1. amorphous GeSe2, one Ne atom, at one cell's bottleneck, in a ring of 10 Ge and 10 Se atoms, centred 2.5 Å from the nearest atom of the undisturbed glass, closest contact Ne to Se 2.78 Å: r2SCAN on r2SCAN+rVV10 geometries (remark: not checked against measurements; a learned potential made the glass) percolation barrier for permeation through the glass, measured from the free gas 0.29 eV, diffusion activation energy ED (maximum along the most favourable pathway through the glass, measured from the most stable site) 0.33 eV
2. amorphous TiSi2O6, one Cl2 molecule, at one cell's bottleneck, in a ring of 4 Ti, 5 Si and 9 O atoms, centred 1.96 Å from the nearest atom of the undisturbed glass, closest contact Cl to O 2.65 Å: rev-vdW-DF2 on r2SCAN+rVV10 geometries (remark: not checked against measurements; a learned potential made the glass; for the intact gas, which may also react with the glass) percolation barrier for permeation through the glass, measured from the free gas 1.91 eV, diffusion activation energy ED (maximum along the most favourable pathway through the glass, measured from the most stable site) 2.37 eV
3. BSG (Si₃₀B₈O₇₂, B:Si = 4:15), one N2 molecule: rev-vdW-DF2 on r2SCAN+rVV10 geometries (remark: not checked against measurements; the glass is a bond-switching model) activation energy for permeation, from the gas phase to the top of the easiest path through the glass (median of 5 cells) 0.87 eV, 5-cell median of the bottleneck energy on the easiest diffusion path through the glass, relative to the most stable site 1.18 eV
4. a-Y₂Si₂O₇, one triplet O2 molecule, diffusion bottleneck in a single cell, its center 1.76 Å from the closest atom of the guest-free glass, closest contact d(O···O) = 2.29 Å: rev-vdW-DF2 on r2SCAN+rVV10 geometries (remark: not checked against measurements; a learned potential made the glass; the search can miss sites where the gas takes an electron or reacts; what the saddle joins is unconfirmed; the top is approximate, as no saddle converged) percolation barrier for permeation through the glass, measured from the free gas 2.14 eV, diffusion activation energy ED (maximum along the most favourable pathway through the glass, measured from the most stable site) 2.01 eV